Ni5CuAl4 (space group P4/mmm), (110) surface, 4.1 Å film by DFT-r2SCAN → surface energy 1.8 J m⁻²
V₂Fe (space group P3̄m1, #164), (101̄0)-oriented surface, 14.0-Å-thick slab by PET-OMat-S (machine-learned potential) → surface energy 3.0 J m⁻²
Ta₃Mo (space group Imma, #74), (001)-oriented surface, 9.2-Å-thick slab by DFT-r2SCAN → surface energy 2.7 J m⁻²
Cd₂ZnS₂Te (space group Cm, #8), (010)-oriented surface, 8.3-Å-thick slab by DFT (LDA) (remark: doubtful: it includes the strain energy of another functional's geometry) → surface energy 0.4 J m⁻²
CeCu₂In (space group Fm3̄m, #225), (110)-oriented surface, 9.4-Å-thick slab by DFT-PBEsol → surface energy 1.3 J m⁻²
Rb₂Au₂SeTe (space group Amm2, #38), (010)-oriented surface, 7.0-Å-thick slab by DFT-r2SCAN (remark: doubtful: the cells may differ in a second way, such as a distortion that only some of them made, so their differences needn't come from the stated change) → surface energy 0.2 J m⁻²
MgAgSn (space group I4/mmm), (110) surface, 6.8 Å film by N12 (remark: doubtful: it includes the strain energy of another functional's geometry) → surface energy 0.8 J m⁻²
ScZrRuAg (space group P4mm, #99), (110)-oriented surface, 4.5-Å-thick slab by DFT-HSE06 (remark: doubtful: it includes the strain energy of another functional's geometry) → surface energy 1.4 J m⁻²
Ca₂BiAs (space group P4/mmm, #123), (110)-oriented surface, 12.5-Å-thick slab by HSEsol (remark: doubtful: it includes the strain energy of another functional's geometry) → surface energy 0.5 J m⁻²
In2SbTe (space group P4/mmm), (110) surface, 12.2 Å film by r2SCAN+D4 (remark: doubtful: it includes the strain energy of another functional's geometry) → surface energy 0.4 J m⁻²
HgP2 (space group P43212), (001) surface, 9.8 Å film by DFT-PBEsol → surface energy 0.4 J m⁻²
Fe4Co3 (space group I4/mmm), (101) surface, 8.3 Å film by DFT-r2SCAN → surface energy 3.0 J m⁻²
Zr3N2 (space group R3m), (11-20) surface, 4.8 Å film by DFT-PBEsol → surface energy 2.3 J m⁻²
AgNO3 (space group P21212), (001) surface, 5.1 Å film by DFT-r2SCAN → surface energy 0.2 J m⁻²
CoCu (space group R3̄m, #166), (101̄1)-oriented surface, 4.3-Å-thick slab by DFT-r2SCAN → surface energy 2.2 J m⁻²
MoNi₈ (space group I4/mmm, #139), (100)-oriented surface, 14.9-Å-thick slab by DFT-HSE06 (remark: doubtful: it includes the strain energy of another functional's geometry) → surface energy 2.5 J m⁻²
Ru (space group R3̄m, #166), (112̄0)-oriented surface, 4.0-Å-thick slab by r2SCAN+SOC (remark: doubtful: it includes the strain energy of another functional's geometry) → surface energy 3.3 J m⁻²
Pt₂Ni (space group I4/mmm, #139), (001)-oriented surface, 22.0-Å-thick slab by MEAM (force field) → surface energy 2.0 J m⁻²
Fe₅Si (space group Cmmm, #65), (010)-oriented surface, 5.9-Å-thick slab by PET-OMat-S (machine-learned potential) → surface energy 2.8 J m⁻²
ZrAgAl (space group Cmcm), (110) surface, 9.1 Å film by DFT-HSE06 (remark: doubtful: it includes the strain energy of another functional's geometry) → surface energy 1.8 J m⁻²
Mn₃ReO₆ (space group P2₁/c, #14), (010)-oriented surface, 10.5-Å-thick slab by r2SCAN+rVV10 (remark: not the ground state; doubtful: it includes the strain energy of another functional's geometry) → surface energy 1.0 J m⁻²
Hf₂GeN (space group P6₃/mmc, #194), (112̄0)-oriented surface, 8.0-Å-thick slab by BEEF-vdW (remark: doubtful: it includes the strain energy of another functional's geometry) → surface energy 1.7 J m⁻²
ordered SrMg₀.₈Zn₀.₂ (space group P4/mmm, #123), (101)-oriented surface, 11.9-Å-thick slab by MACE-MPA-0 (machine-learned potential) → surface energy 0.5 J m⁻²
GaAl4N5 (space group I4/m), (110) surface, 18.3 Å film by PET-OMat-S (machine-learned potential) → surface energy 2.0 J m⁻²